First-principles data

At the PBEsol level, sinoite (disilicon dinitride oxide) shows a largest O–ligand distance in the first coordination shell of 1.633 Å.